Simulation summary

When an O atom (neighbours Ga at 1.89 Å (which has 4 O), Ga at 1.94 Å (4 O), In at 2.39 Å (6 O); 3.24 Å from the defect) at an O vacancy (charge 0; the missing O was bonded to 1 In and 2 Ga; nearest metals In at 1.7 Å, Ga at 1.8 Å, Ga at 2.5 Å, Ga at 3.3 Å and In at 3.4 Å) in a-In-Ga-O (cation ratio In:Ga = 2:1) (1 eV smearing, energy calibration from the experimental ZnO peak position) is calculated with LAK with a full core hole on r²SCAN geometries (remark: such values missed their lab check; a learned potential made the glass; includes a lasting rearrangement of the glass), the O K-edge XANES onset energy at σ = 0.25 Mb is 531.78 eV, the absorption-weighted mean photon energy ⟨E⟩ at the O K edge from 528 to 548 eV is 538.47 eV, the location of the 1st of 3 maxima in the O K-edge absorption cross-section is 533.8 eV, the photon energy of O K-edge absorption peak 2 of 3 is 538.5 eV and the energy of the 3rd of 3 absorption maxima at the oxygen K edge is 545.0 eV. When an O atom (of a hydroxyl; neighbours Ga at 1.87 Å (which has 4 O), In at 2.25 Å (6 O); H at 0.971 Å; 0.97 Å from the defect) at interstitial H (charge +1; as a hydroxyl; nearest metals Ga at 2.3 Å, In at 2.8 Å, Ga at 3.0 Å, Zn at 3.1 Å and Ga at 3.2 Å) in a-InGaZnO (In:Ga:Zn = 1:4:1) (1 eV smearing, energy calibration from the experimental ZnO peak position) is calculated with LAK with a full core hole on r²SCAN geometries (remark: such values missed their lab check; a learned potential made the glass; includes a lasting rearrangement of the glass), the O K-edge XANES onset energy at σ = 0.25 Mb is 533.99 eV, the absorption-weighted mean photon energy ⟨E⟩ at the O K edge from 528 to 548 eV is 539.05 eV, the location of the 1st of 2 maxima in the O K-edge absorption cross-section is 535.8 eV and the photon energy of O K-edge absorption peak 2 of 2 is 537.7 eV. When an O atom (neighbours Zn at 1.92 Å (which has 4 O), Zn at 2.02 Å (4 O), In at 2.16 Å (5 O), Zn at 2.16 Å (4 O); 2.25 Å from the defect) at an O vacancy (charge 0; the missing O was bonded to 3 In and 1 Zn; nearest metals In at 1.9 Å, Zn at 2.3 Å, In at 2.4 Å, In at 2.5 Å and Zn at 2.8 Å) in amorphous In-Ga-Zn oxide (In:Ga:Zn = 2:1:3) (1 eV broadening, energy scale calibrated to ZnO's measured peak) is calculated with LAK with a full core hole on r²SCAN geometries (remark: such values missed their lab check; a learned potential made the glass; it may ionize in a larger cell), the O K-edge XANES onset energy at σ = 0.25 Mb is 531.65 eV, the absorption-weighted mean photon energy ⟨E⟩ at the O K edge from 528 to 548 eV is 538.32 eV, the location of the 1st of 3 maxima in the O K-edge absorption cross-section is 533.3 eV, the photon energy of O K-edge absorption peak 2 of 3 is 535.0 eV and the energy of the 3rd of 3 absorption maxima at the oxygen K edge is 537.3 eV. We ran LAK with a full core hole on r²SCAN geometries on an O atom (neighbours Ga at 1.84 Å (which has 4 O), Ga at 1.88 Å (4 O), Ga at 1.96 Å (5 O)) in a-Ga-Zn-O (cation ratio Ga:Zn = 1:2) (quenched sample no. 5, free of defects, convolved with a 1 eV broadening function, energies calibrated on the observed peak of ZnO) (remark: such values missed their lab check; a learned potential made the glass) and found that its O K-edge XANES onset energy at σ = 0.25 Mb is 533.13 eV, its absorption-weighted mean photon energy ⟨E⟩ at the O K edge from 528 to 548 eV is 538.90 eV, its location of the 1st of 2 maxima in the O K-edge absorption cross-section is 535.0 eV and its photon energy of O K-edge absorption peak 2 of 2 is 537.6 eV.